HSE predicts that aluminum-site platinum (PtAl) in Ta3AlC2 MAX phase (1 in 8) has a density of states within about 0.4 eV of the Fermi level of 0.283 states/eV per atom.

r²SCAN predicts that calcium-site lanthanum (LaCa) in Ba3CaAu in R-3m (1 in 7) (remark: doubtful: two programs disagree under PBEsol) has a density of states within about 0.4 eV of the Fermi level of 1.364 states/eV per atom.